{"compound": "Cu", "space_group": "Fm-3m", "system": "free-standing 1.14 nm thick (110) film, 9 atomic layers, with 5.5 Cl atoms/nm² adsorbed in an ordered layer on the top face, 300 K, current along [1-10]", "method": "r²SCAN", "remark": "not checked against measurements", "conductance per unit width in the ballistic limit [G₀/nm]": 13.4, "Sharvin conductance per unit area [×10¹⁵ S/m²]": 0.910, "area-normalized ballistic conductance relative to bulk": 0.775, "electrical conductivity normalized to the bulk value for the same constant relaxation time": 0.594, "G_bal/G_bal,clean along the same crystal direction": 0.778}
{"compound": "palladium monosilicide (PdSi)", "space_group": "No. 62", "system": "freestanding 0.17 nm (010) film, 1 atom thick, at 300 K, current in the [100] direction", "method": "RPBE on rescaled r²SCAN geometries", "remark": "not checked against measurements; as cut, the layer is separate chains rather than a bonded sheet; partly reconstructed from the ideal cut", "conductance per unit width in the ballistic limit [G₀/nm]": 1.84, "Sharvin conductance per unit area [×10¹⁵ S/m²]": 0.817, "area-normalized ballistic conductance relative to bulk": 1.41, "electrical conductivity normalized to the bulk value for the same constant relaxation time": 0.547}
{"compound": "Co", "space_group": "P63/mmc", "system": "free-standing 1.19 nm thick (0001) film, 6 atomic layers, with 9.6 O atoms/nm² adsorbed in an ordered layer on the top face, 300 K, current along [1-100]", "method": "PBEsol", "remark": "not checked against measurements", "conductance per unit width in the ballistic limit [G₀/nm]": 15.1, "Sharvin conductance per unit area [×10¹⁵ S/m²]": 0.984, "area-normalized ballistic conductance relative to bulk": 0.905, "electrical conductivity normalized to the bulk value for the same constant relaxation time": 0.651, "majority-spin fraction of the ballistic conductance [%]": 41}
{"compound": "copper dialuminide (CuAl2)", "space_group": "No. 140", "system": "freestanding 0.8 nm (100) film, ordered nitrogen adsorption at 3.5 atoms/nm² on the upper face of a slab of 8 atomic planes, each side ending in Al initially 1.09 Å from the Al plane beneath, conduction along [001] at 300 K", "method": "RPBE on rescaled r²SCAN geometries", "remark": "not checked against measurements; partly reconstructed from the ideal cut", "conductance per unit width in the ballistic limit [G₀/nm]": 5.20, "Sharvin conductance per unit area [×10¹⁵ S/m²]": 0.494, "area-normalized ballistic conductance relative to bulk": 0.437, "electrical conductivity normalized to the bulk value for the same constant relaxation time": 0.225, "G_bal/G_bal,clean along the same crystal direction": 0.622}
{"compound": "Al3Ir", "space_group": "No. 194", "system": "freestanding 0.21 nm (11-20) film, 1 atom thick, at 300 K, current in the [1-100] direction", "method": "r²SCAN", "remark": "not checked against measurements; partly reconstructed from the ideal cut", "width-normalised ballistic conductance for a chemical potential shift of -0.2 eV [G₀/nm]": 1.79, "width-normalised ballistic conductance for a chemical potential shift of -0.1 eV [G₀/nm]": 2.82, "width-normalised ballistic conductance for a chemical potential shift of +0.1 eV [G₀/nm]": 2.19, "width-normalised ballistic conductance for a chemical potential shift of +0.2 eV [G₀/nm]": 2.05}
{"compound": "gold (Au)", "space_group": "No. 225", "system": "freestanding 1.19 nm (111) film, 5-atomic-layer slab, ordered H adsorption on the top side at a coverage of 6.8 × 10¹⁴ atoms/cm², conduction along [10-1] at 300 K", "method": "PBEsol on rescaled r²SCAN geometries", "remark": "not checked against measurements", "width-normalised ballistic conductance for a chemical potential shift of -0.2 eV [G₀/nm]": 10.1, "width-normalised ballistic conductance for a chemical potential shift of -0.1 eV [G₀/nm]": 10.1, "width-normalised ballistic conductance for a chemical potential shift of +0.1 eV [G₀/nm]": 10.4, "width-normalised ballistic conductance for a chemical potential shift of +0.2 eV [G₀/nm]": 11.1}
{"compound": "Ta2N", "space_group": "P-3m1", "system": "free-standing 0.47 nm thick (01-11) film, 6 atomic layers, both faces Ta-terminated and cut 0.18 Å above the next N layer, 300 K, current along [11-2-3]", "method": "PBEsol on rescaled r²SCAN geometries", "remark": "not checked against measurements; very sensitive to the Fermi level", "width-normalised ballistic conductance for a chemical potential shift of -0.2 eV [G₀/nm]": 2.39, "width-normalised ballistic conductance for a chemical potential shift of -0.1 eV [G₀/nm]": 2.97, "width-normalised ballistic conductance for a chemical potential shift of +0.1 eV [G₀/nm]": 6.26, "width-normalised ballistic conductance for a chemical potential shift of +0.2 eV [G₀/nm]": 6.88}
{"compound": "Pt2Al3", "space_group": "No. 164", "system": "freestanding 1.17 nm (10-10) film, thickness 10 atomic layers, two Al-terminated surfaces, T = 300 K, I ∥ [0001]", "method": "r²SCAN", "remark": "not checked against measurements", "conductance per unit width in the ballistic limit [G₀/nm]": 3.56, "Sharvin conductance per unit area [×10¹⁵ S/m²]": 0.236, "area-normalized ballistic conductance relative to bulk": 0.738, "electrical conductivity normalized to the bulk value for the same constant relaxation time": 0.565}
{"compound": "platinum dialuminide (PtAl2)", "space_group": "No. 225", "system": "freestanding 3.15 nm (100) film, thickness 21 atomic layers, two Al-terminated surfaces, T = 300 K, I ∥ [001]", "method": "PBEsol on rescaled r²SCAN geometries", "remark": "not checked against measurements", "width-normalised ballistic conductance for a chemical potential shift of -0.2 eV [G₀/nm]": 33.8, "width-normalised ballistic conductance for a chemical potential shift of -0.1 eV [G₀/nm]": 33.5, "width-normalised ballistic conductance for a chemical potential shift of +0.1 eV [G₀/nm]": 31.8, "width-normalised ballistic conductance for a chemical potential shift of +0.2 eV [G₀/nm]": 32.8}